According to DFT (r2SCAN), MgTi2TaN4 in P4/mmm has a principal plasma energy ratio ħω_p,mid/ħω_p,max of 0.99, a solar absorptance of a flat surface of 34 %, a luminous transmittance in daylight (10 nm film) of 71 %, a plasmonic quality factor −ε_1/ε_2 at 633 nm of 1.49, a reflectivity R(λ = 633 nm) of 67 % and a difference in reflectivity between polarization directions at a wavelength of 633 nm of 10 points.

According to DFT (r2SCAN), hexagonal Al1 B4 in P6/mmm, #191 has a principal plasma energy ratio ħω_p,mid/ħω_p,max of 0.74, a solar absorptance of a flat surface of 31 %, a luminous transmittance in daylight (10 nm film) of 74 %, a plasmonic quality factor −ε_1/ε_2 at 350 nm of 0.00, a reflectivity R(λ = 350 nm) of 28 % and a difference in reflectivity between polarization directions at a wavelength of 350 nm of 23 points.

At the DFT (r2SCAN) level, tetragonal Al4 Pd3 Pt1 in I4/mmm, #139 shows a principal plasma energy ratio ħω_p,mid/ħω_p,max of 1, a solar absorptance of a flat surface of 27 %, a luminous transmittance in daylight (10 nm film) of 67 %, a plasmonic quality factor −ε_1/ε_2 at 800 nm of 6.18, a reflectivity R(λ = 800 nm) of 93 % and a difference in reflectivity between polarization directions at a wavelength of 800 nm of 1 points.

At the r²SCAN+rVV10 level, hexagonal N2 Y1 Zr1 in P63/mmc, #194 shows a principal plasma energy ratio ħω_p,mid/ħω_p,max of 1, a solar absorptance of a flat surface of 61 %, a luminous transmittance in daylight (10 nm film) of 51 %, a plasmonic quality factor −ε_1/ε_2 at 1064 nm of 1.27, a reflectivity R(λ = 1064 nm) of 55 % and a difference in reflectivity between polarization directions at a wavelength of 1064 nm of 58 points.

At the DFT (r2SCAN) level, rhombohedral C2 Ta1 Zr1 in R-3m, #166 shows a principal plasma energy ratio ħω_p,mid/ħω_p,max of 0.93, a solar absorptance of a flat surface of 45 %, a luminous transmittance in daylight (10 nm film) of 57 %, a plasmonic quality factor −ε_1/ε_2 at 633 nm of 0.00, a reflectivity R(λ = 633 nm) of 27 % and a difference in reflectivity between polarization directions at a wavelength of 633 nm of 1 points.

At the DFT (r2SCAN) level, tetragonal Pt2Si shows a principal plasma energy ratio ħω_p,mid/ħω_p,max of 0.66, a solar absorptance of a flat surface of 33 %, a luminous transmittance in daylight (200 nm film) of 0.00 %, a plasmonic quality factor −ε_1/ε_2 at 555 nm of 0.36, a reflectivity R(λ = 555 nm) of 61 % and a difference in reflectivity between polarization directions at a wavelength of 555 nm of 16 points.

According to DFT (r2SCAN), Ni3Pd5 in P4/mmm has a principal plasma energy ratio ħω_p,mid/ħω_p,max of 1, a solar absorptance of a flat surface of 27 %, a luminous transmittance in daylight (200 nm film) of 0.00 %, a plasmonic quality factor −ε_1/ε_2 at 555 nm of 0.79, a reflectivity R(λ = 555 nm) of 69 % and a difference in reflectivity between polarization directions at a wavelength of 555 nm of 3 points.

According to r²SCAN+D4, trigonal As4 Sb2 Te3 in P-3m1, #164 (remark: only rough, in a semimetal) has a principal plasma energy ratio ħω_p,mid/ħω_p,max of 1.